compound, case, functional, remark, result
bare W(110) surface, "MoOCl4 adsorbed on a full inhibitor layer of butanethiol (bound by BuSH → C4H9* + S* + ½ H2; 2.7 per nm²), 1.48 nm² cell", r2SCAN+rVV10, "not checked against measurements; the inhibitors move aside, over an unknown barrier", molecular ΔE_ads (negative for binding) -2.31 eV
amorphous In-Zn mixed oxide with a molar In-to-Zn ratio of 1:2, "O atom (bonded to 3 In and 1 Zn; 2.71 Å from the defect) at an O vacancy holding one H (charge +1; as H on metal; the missing O was bonded to 4 In; nearest metals In at 1.9 Å, In at 2.2 Å, In at 2.5 Å, Zn at 2.9 Å and In at 2.9 Å)", r2SCAN meta-GGA, "not checked against measurements; a learned potential made the glass; without the cell's charged background, about 0.2 eV higher per unit of positive charge; with the core hole its sign may differ", "initial-state contribution to the O 1s binding energy shift from the average over O atoms in the defect-free film 0.14 eV; initial-state contribution to the O 1s binding energy shift, referenced to the same atom with no defect present -0.06 eV"